DFT results

## Ta3Si (Pm-3n, #223), on the lattice of V3Si
PW91 results
theoretical electronic band gap: 0.00 eV
experimental value: unstrained Ta3Si (A15, Pm-3n): band gap = 0 eV (a metal, no gap)

## Al2AsSb (P-4m2), at 3 GPa
r2SCAN results
theoretical electronic band gap: 1.09 eV

## zinc-blende GaAs, +2.25% shear strain between [110] and [001]
PBE results
theoretical electronic band gap: 0.29 eV
experimental value: unstrained GaAs (cubic, F-43m): band gap = 1.35 eV

## NbV (Pm-3m)
AM05 results
theoretical electronic band gap: 0.00 eV